clean β-Si3N4(10-10) slab, surface N atom (bonded to 3 Si; 2.0 Å below the adsorbate-free surface's top heavy atom; one of 2 alike) beside intact adsorbed CO, θ = 0.76 nm⁻²; r2SCAN+rVV10 (remark: a bond of the surface opens); smallest bonded N–Si distance: 1.74 Å; length of the longest nitrogen–silicon bond: 1.76 Å